Simulation summary

[DD-RSH-CAM] cristobalite-like GeSe2 [I-42d, #122], W_i: closest tungsten–selenium distance, charge state -4 = 2.44 Å